First-principles data

the reactant complex of the gas-phase reaction MoCp2 + Si(OH)(OSiH3)3 → MoH(OSi(OSiH3)3)Cp2 (triplet; second reactant: a molecular model of a lone silanol; surface modeled: silica) was studied in ωB97M-V//ωB97X-D3(BJ) (remark: not checked against measurements), where its enthalpy at 298 K relative to the separated reactants equals -42.8 kJ/mol.
the product complex of the gas-phase protolysis TaH3Cp2 + PH3 → TaH3(PH2)Cp + CpH (singlet) was studied in PBE0-D3(BJ)//ωB97X-D3(BJ) (remark: not checked against measurements), where its enthalpy at 298 K relative to the separated reactants equals 149.5 kJ/mol.
the product adduct of the vapor-phase abstraction step Zn(CH3)2 + NH2 → Zn(CH2)(CH3) + NH3 (doublet) was studied in ωB97M-V//ωB97X-D3(BJ) (remark: not checked against measurements), where its enthalpy at 298 K relative to the separated reactants equals -61.7 kJ/mol.